1. Si13C in Imm2, under 15 GPa: r²SCAN maximum first-shell bond length around silicon 2.283 angstrom, relative volume change -10.95 %
2. ordered MgPbP1.5As0.5 in C2: PBEsol+D3 (remark: doubtful: the gap is so narrow that the bands may be inverted) reciprocal of the direction-averaged inverse hole effective mass 0.096 m_e
3. ordered Ge0.875Si0.125 in P-4m2, uniaxial ε_[100] = +2%, ε⊥ = 0: GGA-PBEsol (remark: without LO-TO splitting) ω_max(Γ) 377 cm^-1
4. Ir2VAl in Fm-3m: PET-OMat-S (machine-learned potential) lowest optical-branch frequency at the BZ center (negative for an imaginary mode) 70.37 cm^-1
5. IrNi3Ag6Al2 in P3m1: TM density of states N(E) averaged over approximately EF ± 0.4 eV 0.601 states/eV per atom
6. Pb2GeO4 in Pmc21: HSEsol calculated E_gap 1.0 eV
7. Sr3PbCu2O6 in P-1, P-1 order with 44% unlike pairs: SevenNet-l3i5 (machine-learned potential) G_Hill 44.25 GPa, isotropic Young's modulus in the Voigt–Reuss–Hill (VRH) scheme 114.8 GPa, maximum zone-centre phonon frequency ω_max of the modelled cell 494.9 cm^-1, energy difference ΔE with respect to the C2 ordered configuration 0.621 meV per atom, νH 0.297, longitudinal wave velocity of the polycrystalline aggregate 4.899 km/s
8. C6H4F8N2O6 in P-1, -1.5% uniaxial strain along [100]: rVV10 calculated lowest direct bandgap 4.327 eV
9. PtPdGeSi in P4mm: GGA-PBEsol Debye temperature ΘD from the average sound velocity 318.6 K
10. B1 YC: GGA-PBEsol enthalpy of formation 0.0 eV per atom
11. CrRh in Pm-3m: r2SCAN+SOC magnetization M 1.6 μB per atom
12. ZrSc2Ti3Sn3 in Amm2: GGA-PBEsol (remark: without LO-TO splitting) ω_max(Γ) 266 cm^-1